Computed values

| Formula | Space group | System | Theory | Remark | Result |
|---|---|---|---|---|---|
| γ-TaON | - | N 1s photoelectron line, reference: TiN, in space group 225 | r2SCAN | - | core-electron binding energy (CEBE) measured from the VB top 394.57 eV; core-level binding energy shift -2.60 eV; initial-state contribution to the binding energy shift -3.27 eV; final-state contribution to the core-level shift 0.67 eV |
| Bi2 Cu1 K1 S4 | Cmc2₁ | - | r2SCAN | - | stiffness coefficient c44 16.8 GPa; stiffness coefficient c55 17.3 GPa; stiffness coefficient c66 26.4 GPa |
| BaSr2F6 | I4/mmm | - | r2SCAN | - | rms displacement of Ba along c at 298 K 0.084 Å; rms displacement of Ba perpendicular to c at 298 K 0.086 Å; rms displacement of Sr along c at 298 K 0.085 Å; rms displacement of Sr perpendicular to c at 298 K 0.085 Å; rms displacement of F along c at 298 K 0.105 Å; rms displacement of F perpendicular to c at 298 K 0.106 Å |
| AlGeTe | R-3m | holes | HSE06 with spin–orbit coupling | - | maximum S²σ/τ at 300 K 3.6 ×10¹⁰ W/(m K² s); maximum S²σ/τ at 600 K 9.6 ×10¹⁰ W/(m K² s); maximum S²σ/τ at 900 K 17 ×10¹⁰ W/(m K² s) |
| Ba2GeSe2S2 | P21/m | at 300 K | r²SCAN+rVV10 | - | percentage ratio of third-order to harmonic forces under classical thermal sampling 19; percent 4-phonon contribution to τ⁻¹ of heat-carrying phonons 10; percentage contribution of tunneling to thermal conductivity 8 |
| Mg1 O2 Zn1 | I4̄2d | - | r2SCAN | without LO-TO splitting | ω_max(Γ) 553 cm^-1 |
| Cs₃PuO₄(OH)₂·3H₂O | C2/c | - | HSE06 | - | high-frequency dielectric constant ε∞ 2.65; refractive index (RI) 1.63; birefringence Δn 0.077; sub-gap reflectivity R 0.057; electronic polarisability 24.4 Å³ per formula unit |
| antiferroelectric NaCN | Pmmn | - | r2SCAN | - | Na root mean square displacement (1D RMSD) at 0 K 0.073 Å; C root mean square displacement (1D RMSD) at 0 K 0.088 Å; N root mean square displacement (1D RMSD) at 0 K 0.085 Å |
| Lu15 O24 Sc1 | C2 | temp. 300 K | r2SCAN | - | phonon thermal conductivity (κph) 11 W/mK; isotopically pure lattice thermal conductivity 11 W/mK; phonon thermal conductivity for a grain size of 100 nm 4.9 W/mK; thermal diffusivity α (lattice only) 4.4 mm²/s; isochoric volumetric heat capacity 2.42 MJ/(m³ K); heat-capacity-weighted anharmonic linewidth (% of frequency) 1.3 |
| CsVOF3 | Pbam | at 300 K | r²SCAN+U | - | median group velocity vg of the heat carriers in the most thermally resistive direction 1.3 km s⁻¹; median relaxation time of heat-carrying phonons along the lowest-κ direction 7.4 ps |
| Ag1 Ca2 O6 Ta1 | P2₁/m | electron carriers | r²SCAN with spin–orbit coupling | The undoped crystal's own electrons and holes change the coefficient by 10 μV/K or more up to 10¹⁸ per cm³ at 600 K and up to 10¹⁹ at 900 K, and the second set's often at heavier doping and lower temperature too. Those values hang on the gap, and on giving electrons and holes the same relaxation time. r2SCAN usually makes a gap too narrow. HSE06 gives these bands a gap of 1.67 eV | maximum S²σ/τ at 300 K 6.9 ×10¹⁰ W/(m K² s); maximum S²σ/τ at 600 K 20 ×10¹⁰ W/(m K² s); maximum S²σ/τ at 900 K 30 ×10¹⁰ W/(m K² s) |
| As1 Cu1 La2 S5 | Cmc2₁ | - | r2SCAN | has imaginary modes | maximum imaginary frequency in the phonon spectrum (given as negative) -77 cm^-1; max. phonon frequency 328 cm^-1; highest Γ-point LO phonon wavenumber 328 cm^-1 |
| F6 Mg1 Pd1 Zn1 | P3̄1c | - | r2SCAN | - | average on-site force constant of Mg 198 N/m; average on-site force constant of Zn 185 N/m; average on-site force constant of Pd 204 N/m; average on-site force constant of F 114 N/m |
| As1 Ir1 S4 | C2/m | temp. 600 K | r²SCAN+rVV10 | - | phonon thermal conductivity (κph) 11 W/mK; isotopically pure lattice thermal conductivity 11 W/mK; phonon thermal conductivity for a grain size of 100 nm 7.4 W/mK; thermal diffusivity α (lattice only) 5.3 mm²/s; isochoric volumetric heat capacity 2.08 MJ/(m³ K); heat-capacity-weighted anharmonic linewidth (% of frequency) 1.5 |
| Cr4 Se8 Sn1 | F4̄3m | - | r2SCAN | may be too low, without LO-TO splitting | max. phonon frequency 289 cm^-1 |
| Sc2S3 | Fddd | holes | HSE06 with spin–orbit coupling | - | Seebeck coefficient α for a doping density of 1e+18/cm³ at 900 K 675 uV/K; Seebeck coefficient α for a doping density of 1e+19/cm³ at 900 K 477 uV/K; Seebeck coefficient α for a doping density of 1e+20/cm³ at 900 K 284 uV/K; Seebeck coefficient α for a doping density of 1e+21/cm³ at 900 K 116 uV/K |